formula	symmetry	theory	remark	result
monoclinic YCuMgTe3	No. 11	r2SCAN with spin–orbit coupling	The undoped crystal's own electrons and holes change the coefficient by 10 μV/K or more up to 10¹⁸ per cm³ at 600 K and up to 10¹⁹ at 900 K, and the second set's often at heavier doping and lower temperature too. Those values hang on the gap, and on giving electrons and holes the same relaxation time. r2SCAN usually makes a gap too narrow. HSE06 gives these bands a gap of 0.88 eV	Seebeck coefficient α at 300 K without doping -28 uV/K; Seebeck coefficient α at 600 K without doping -18 uV/K; Seebeck coefficient α at 900 K without doping -21 uV/K
orthorhombic HgGeSe	No. 31	r2SCAN with spin–orbit coupling	The undoped crystal's own electrons and holes change the coefficient by 10 μV/K or more up to 10¹⁹ per cm³ at 600 K and up to 10²⁰ at 900 K, and the second set's often at heavier doping and lower temperature too. Those values, of which some even have their sign reversed, hang on the gap, and on giving electrons and holes the same relaxation time. r2SCAN usually makes a gap too narrow. HSE06 gives these bands a gap of 0.45 eV	thermoelectric power of the undoped crystal parallel to the a axis at 300 K -550 uV/K; thermoelectric power of the undoped crystal parallel to the a axis at 600 K -327 uV/K; thermoelectric power of the undoped crystal parallel to the a axis at 900 K -252 uV/K; thermoelectric power of the undoped crystal parallel to the b axis at 300 K 34 uV/K; thermoelectric power of the undoped crystal parallel to the b axis at 600 K 45 uV/K; thermoelectric power of the undoped crystal parallel to the b axis at 900 K 35 uV/K